{"formula": "amorphous ternary oxide containing indium and zinc in a mole ratio of 5 to 1", "case": "10 non-hydroxyl O atoms (those within 4 Å of the defect) at interstitial H (charge -1; as a hydroxyl; nearest metals In at 2.7 Å, In at 2.7 Å, In at 2.9 Å, In at 3.3 Å and In at 3.3 Å)", "xc": "r2SCAN", "remark": "not checked against measurements; a learned potential made the glass; metals trap two of the electrons, and in HSE06 such forms are almost never as stable as charge +1; includes a lasting rearrangement of the glass; without the cell's charged background, about 0.2 eV higher per unit of positive charge", "mean initial-state chemical shift in O 1s binding energy with respect to the same sites in the defect-free host [eV]": 0.00}
{"formula": "SiN(CH₃)₂/NiSi(010) (Ni/Si-terminated, axis convention b < a < c)", "xc": "rev-vdW-DF2", "shortest N–Si bond length between adsorbate and surface [Å]": 1.92, "shortest Si–Ni bond length between adsorbate and surface [Å]": 2.26, "nearest-neighbour distance from adsorbate Si to surface Si [Å]": 2.36, "max. C-N bond length (adsorbate) [Å]": 1.49, "N-Si bond length of the adsorbed species [Å]": 1.99}
{"formula": "4H-silicon carbide", "sg": "P6₃mc, #186", "case": "Cl_{C}–Hᵢ pair, on the hexagonal site of C, net spin 0 μB at charge 0 and 1 μB at charge -1", "xc": "r2SCAN", "remark": "depends on the cell's size; this method missed its lab check", "acceptor ionization energy (0/-) [eV]": 2.53, "transition level ε(0/-) measured down from the CBM [eV]": 0.08}
{"formula": "OH-functionalized amorphous HfO₂ (6.7 groups/nm²)", "case": "reaction O-ZrCl3* + H2O → O-ZrCl2(OH)* + HCl (co-reactant's ligand exchange; following O-H* + ZrCl4 → O-ZrCl3* + HCl; the grafted Zr is bonded to one O and one OH of the surface), 1.19 nm² cell", "xc": "r2SCAN+rVV10", "remark": "one patch of a glass that a learned potential made; the saddle may be that of another motion; so low a frequency is only rough", "lower limit on νi of the TS imaginary mode [cm⁻¹]": 189}
{"formula": "wet-etch step in which water cleaves the Sc-O bond of Sc(OH)₂(H₂O)-OSi(OH)₃ (cluster model of Sc silicate)", "case": "3 further explicit waters, in pure water, hydrolysis", "xc": "ωB97M-V/C-PCM//B3LYP-D4", "remark": "this method missed its lab check; the metal has fewer neighbors than in many solids, so may react far more easily than its film; the metal may hold too few waters; ωB97M-V's barriers on metals are below measured ones; forms with a further bridge, which can be much lower, were left out", "Gibbs free energy barrier at 25 °C (largest rise from the reactants or any preceding minimum) [kJ/mol]": 55.0, "log10 of the pseudo-first-order Eyring rate constant per bond in s⁻¹ at 25 °C in pure water": 3.2}
{"formula": "adsorbate-free hexagonal La₂O₃(0001)", "case": "surface O atom (bonded to H and 3 La; donating an H bond to Cl; 0.4 Å above the adsorbate-free surface's top heavy atom) beside reacted HCl (split into Cl (on La) and H (on O)), coverage 0.83 per nm²", "xc": "HSE06 ΔSCF on r2SCAN+rVV10 geometries", "remark": "its lab check passed, but had no case like this; the substrate's O line converged slowly; other products may be lower; a little less sure, as it converged slowly", "O 1s binding energy shift relative to the substrate peak [eV]": 2.60}
{"formula": "GaN (gallium nitride)", "case": "Fᵢ–Hᵢ pair, net spin 1 μB at charge +1 and 0 μB at charge 0, in a metastable form at charge 0", "xc": "HISS", "remark": "the same atoms are lower as another defect; from an extrapolated curve; such values missed their lab check", "Franck–Condon shift dFC in charge state +1, from the geometry of charge state 0 [eV]": 1.93, "Huang–Rhys factor S for relaxation in charge state +1 from the geometry of charge state 0": 48}
{"formula": "beta-Ga2O3", "sg": "C2/m", "case": "Sn on Ga's site next to a vacancy of O, on the Ga site with 6 O neighbours at a mean 2.00 Å and the O site with 4 Ga neighbours at a mean 2.01 Å, net spin 1 μB at charge +2 and 0 μB at charge +1, in a metastable form at charge +2 and +1", "xc": "HSE06", "remark": "one charge is never the lowest (negative U); the pair isn't bound at some charges; the host also self-traps holes; such energies were too low in their lab check", "vertical PL energy, valence band hole captured by the defect at q = +1 [eV]": 1.18, "E_opt (vertical), hole photoionization to the valence band from charge +2 [eV]": 3.65}
{"formula": "reaction Al(CH3)2Cl* → Al(CH3)Cl* + CH3* on Al-terminated γ-TiAl(110) precovered with 4.4 N(CH3)2 per nm²", "case": "1.37 nm² cell", "xc": "rev-vdW-DF2", "remark": "this method missed its lab check on clean surfaces' barriers", "intrinsic activation energy of the surface step, from the adsorbed reactant [eV]": 1.08, "apparent activation barrier, referenced to the gas-phase reactant [eV]": 0.58}
{"formula": "α-quartz germanium dioxide", "case": "Al_{Ge}–F_{O} pair, charge +1, spin 1/2, about C1 symmetry, nucleus: Ge with 4 O at 1.73 to 1.75 Å, 4.03 Å from the atom with the most spin", "xc": "HSE06", "remark": "HSE06, which gave the structure, may spread the hole too far", "⁷³Ge quadrupolar coupling constant [MHz]": 10.6, "quadrupolar asymmetry parameter ηQ": 0.30, "net spin within the atom's Voronoi cell [electrons]": -0.001, "s contribution to the site's PAW-sphere spin magnetisation [electrons]": -0.001, "p-projected spin magnetization within the atom's PAW sphere [electrons]": -0.001, "d-orbital spin population in the atom's PAW sphere [electrons]": 0.001}
{"formula": "amorphous 1:2:1 indium-gallium-zinc oxide", "case": "Ga atom (bonded to 4 O at 1.80 to 1.88 Å), defect-free, quenched sample 8", "xc": "HSE06 on r2SCAN geometries", "remark": "such values missed their lab check; a learned potential made the glass; the sign means little, as η is near 1", "⁷¹Ga quadrupole coupling C_Q (eQV_zz/h) [MHz]": -20.4}
{"formula": "amorphous ternary oxide containing gallium and zinc in a mole ratio of 1 to 1", "case": "O atom (bonded to 1 Ga and 2 Zn; 2.19 Å from the defect) at interstitial H (charge -1; as a hydroxyl; nearest metals Zn at 2.4 Å, Zn at 2.4 Å, Zn at 2.6 Å, Zn at 2.7 Å and Zn at 3.2 Å)", "xc": "r2SCAN", "remark": "such values missed their lab check; a learned potential made the glass; metals trap two of the electrons; includes a lasting rearrangement of the glass", "¹⁷O C_Q [MHz]": 4.63, "ηQ": 0.33}
{"formula": "Ir(acac)3* → Ir(acac)2* + acac* on acac-modified Ir(111) (acac coverage 1.9 nm⁻²)", "case": "1.61 nm² cell, acac: acetylacetonate", "xc": "harmonic transition-state theory on optB88-vdW//rev-vdW-DF2", "remark": "the same calculation in rev-vdW-DF2 missed its lab check on clean surfaces' barriers; an adsorbed state may be short-lived; the barrier may be too high, as the path starts above the reactants' lowest state; DFT didn't follow the whole path; may be too fast, as any rise to the separated fragments isn't counted", "log₁₀ of the forward rate constant kf (s⁻¹) at 200 °C": -13.5, "log₁₀ of the forward rate constant kf (s⁻¹) at 300 °C": -9.5, "log₁₀ of the forward rate constant kf (s⁻¹) at 400 °C": -6.7}
{"formula": "polar orthorhombic (Pca21) ZrO₂ with Ba on 3.12% of the cation sites and W on 3.12% of the cation sites", "case": "stress-free, one quasi-random Zr30BaWO64 cell", "xc": "PBEsol", "remark": "not checked against measurements", "mean optical dielectric constant": 5.57}
{"formula": "H-covered diamond(001)-2×1", "case": "reaction Cl(g) + H* → HCl(g) (abstraction by a radical) at a surface C atom, 1.01 nm² cell", "xc": "r2SCAN+rVV10", "remark": "this method missed its lab check on barriers; no saddle was found", "Ea from the adsorbed state [eV]": 0.86}
{"formula": "HfSi2", "sg": "Cmcm", "xc": "r2SCAN", "remark": "not checked against measurements", "bulk ballistic conductance per unit area along [1-10] at 300 K [×10¹⁵ S/m²]": 0.243}